Calculated properties

When a single S_Al defect in the first atomic layer of NiAl(110) (Al/Ni termination) (S moves off-site on relaxation) is calculated with rev-vdW-DF2, the height of S relative to the top atomic plane of the clean surface is 0.58 Å, the off-centre displacement of the sulfur atom is 1.06 Å, the shortest d(S–Ni) is 2.22 Å, the shortest d(S–Al) is 2.29 Å, the partial charge on S from Bader analysis is -0.90 e and the max. host atom displacement is 0.23 Å.